Computed values

Calculations on CmPtP (P-6m2) with DFT-r2SCAN yield a computed E_g of 0.00 eV.